Computed values

wurtzite GaN (P63mc) by GW (G0W0 from PBE) -> theoretical Eg 2.6 eV [expt.: band gap 3.39 eV (2H, 300 K)]